With rev-vdW-DF2, we obtain for the reaction TaCl* + H* → Ta* + HCl* on Al-terminated Al3Ta(110) a d(Ta–Cl) at the transition state for the bond being cleaved of 4.04 Å, a chlorine-hydrogen distance in the activated complex (bond being formed) of 1.34 Å, a magnitude of the TS imaginary frequency with the slab atoms held fixed of 22 cm-1, a Bader charge on the adsorbate in the transition state (net) of -0.57 e and a zero-point energy contribution to the forward activation barrier of 0.00 eV.
With rev-vdW-DF2, we obtain for dissociation of adsorbed TaCl3 into TaCl2* and Cl* on Si-terminated TaSi2(10-12) (remark: the saddle is mainly another motion than the bond's breaking) a d(Ta–Cl) at the transition state for the bond being cleaved of 2.43 Å, a magnitude of the TS imaginary frequency with the slab atoms held fixed of 37 cm-1, a Bader charge on the adsorbate in the transition state (net) of -0.17 e and a zero-point energy contribution to the forward activation barrier of -0.01 eV.